DFT results

* Ba8Ca7La8Bi8ZnO48 (C2/m): r2SCANh total magnetic moment per atom 0.00 Bohr magnetons per atom
* Pr3Re2O10 (C2/m): r2SCAN+rVV10 (remark: 4f moments left out) maximum on-site magnetic moment 0.16 μ_B, magnetization 0.00 T, lowest energy among non-FM spin configurations, referenced to FM -5 meV per magnetic atom